| Crystal | Symmetry | Case | Theory | Remark | Result | measured |
|---|---|---|---|---|---|---|
| HfVSe4 | P21/c, monoclinic | - | GGA-PBEsol | - | mean density of states in a window of roughly ±0.4 eV centred on E_F 0.471 states/eV per atom; spin polarization near E_F 66.30 %; largest local spin magnetic moment μ_spin 1.161 Bohr magnetons | - |
| Co3NiSi8 | C2/m, monoclinic | - | GGA-PBEsol | - | mean density of states in a window of roughly ±0.4 eV centred on E_F 0.265 states/eV per atom | - |
| RuMoWTiO8 | Pm | - | GGA-PBEsol | - | mean density of states in a window of roughly ±0.4 eV centred on E_F 0.427 states/eV per atom; spin polarization near E_F 6.56 % | - |
| TaW2MoSe8 | P3m1, trigonal | - | LDA | - | mean density of states in a window of roughly ±0.4 eV centred on E_F 0.201 states/eV per atom | - |
| Ti4V3MoN4 | Pmm2 | -3% biaxial strain in the (010) plane | GGA-PBEsol | - | mean density of states in a window of roughly ±0.4 eV centred on E_F 0.601 states/eV per atom; total energy per atom referenced to zero strain 36.32 meV/atom; ⟨σ_∥⟩ (tension positive) -17.84 GPa | - |
| Ga2ScB3As6 | P3m1, trigonal | - | GGA-PBEsol | doubtful | mean density of states in a window of roughly ±0.4 eV centred on E_F 0.233 states/eV per atom | - |
| HfZrV2S8 | P2/m, monoclinic | - | PBE+D3(BJ) | - | mean density of states in a window of roughly ±0.4 eV centred on E_F 0.490 states/eV per atom; spin polarization near E_F 68.02 %; largest local spin magnetic moment μ_spin 1.048 Bohr magnetons | - |
| Zr2CO | P4/mmm | - | LDA | - | mean density of states in a window of roughly ±0.4 eV centred on E_F 0.341 states/eV per atom; energy relative to the R-3m ordering 77.82 meV/atom | - |
| TaWMo2Se8 | P-6m2, hexagonal | - | LDA | - | mean density of states in a window of roughly ±0.4 eV centred on E_F 0.202 states/eV per atom | - |
| Na8InHg3Pb4 | P-6m2, hexagonal | (0001)-plane biaxial strain: -1.5% | GGA-PBE | - | mean density of states in a window of roughly ±0.4 eV centred on E_F 0.288 states/eV per atom; total energy per atom referenced to zero strain 2.866 meV/atom; ⟨σ_∥⟩ (tension positive) -1.015 GPa | - |
| HfZr3Cu2 | P2/m | - | GGA-PBE | - | mean density of states in a window of roughly ±0.4 eV centred on E_F 0.687 states/eV per atom | - |
| NbMo3S3Se2Te3 | Pm | +2.25% uniaxial strain along [100], other dimensions held | LDA | doubtful | mean density of states in a window of roughly ±0.4 eV centred on E_F 0.285 states/eV per atom | - |
| Ta4V2C3N3 | P-62m | - | WC | - | mean density of states in a window of roughly ±0.4 eV centred on E_F 0.551 states/eV per atom | - |
| NbZr3O8 | Pmm2, orthorhombic | - | WC | doubtful | mean density of states in a window of roughly ±0.4 eV centred on E_F 0.297 states/eV per atom | - |
| VNbO4 | Pmma | +3% uniaxial strain along [010] | GGA-PBE | - | mean density of states in a window of roughly ±0.4 eV centred on E_F 0.418 states/eV per atom; spin polarization near E_F 51.28 %; largest local spin magnetic moment μ_spin 1.064 Bohr magnetons; total energy per atom referenced to zero strain 8.357 meV/atom; uniaxial stress (tension positive) 4.798 GPa | - |
| PbSi2 | P3m1, trigonal | with the lattice vectors of SnSi2 | MS2 | - | mean density of states in a window of roughly ±0.4 eV centred on E_F 0.132 states/eV per atom | - |
| NiAs-type CrSb | P63/mmc | - | MS2 | - | mean density of states in a window of roughly ±0.4 eV centred on E_F 0.509 states/eV per atom; spin polarization near E_F 37.13 %; largest local spin magnetic moment μ_spin 2.979 Bohr magnetons | ordered moment = 2.7 μB (B8_1 (NiAs type), for Cr, given as 2S, below Neel point, neutron diffraction) |
| Cd2TeSe | P4mm, tetragonal | - | r2SCAN+rVV10 | doubtful | mean density of states in a window of roughly ±0.4 eV centred on E_F 0.200 states/eV per atom | - |
| SnTe2 | Fd-3m | - | LDA | - | mean density of states in a window of roughly ±0.4 eV centred on E_F 0.642 states/eV per atom | - |
| AlBP2 | C2/m, monoclinic | +1% axial strain in the [010] direction | rev-vdW-DF2 | - | mean density of states in a window of roughly ±0.4 eV centred on E_F 0.084 states/eV per atom; total energy per atom referenced to zero strain 1.071 meV/atom; uniaxial stress (tension positive) 2.292 GPa | - |
| Cu2CoAuP2 | Pmn21 | - | PW91 | - | mean density of states in a window of roughly ±0.4 eV centred on E_F 0.520 states/eV per atom | - |
| TiCo6Ge6 | P6/mmm, hexagonal | (11-20)-plane biaxial strain: +2% | LDA | - | mean density of states in a window of roughly ±0.4 eV centred on E_F 0.880 states/eV per atom | - |
| Hf2WSiO8 | I-4m2, tetragonal | - | GGA-PBEsol | doubtful | mean density of states in a window of roughly ±0.4 eV centred on E_F 0.449 states/eV per atom | - |
| FeTaO2Se2 | P2/m, monoclinic | +1.5% axial strain in the [001] direction | AM05 | - | mean density of states in a window of roughly ±0.4 eV centred on E_F 0.523 states/eV per atom; largest local spin magnetic moment μ_spin 3.129 Bohr magnetons | - |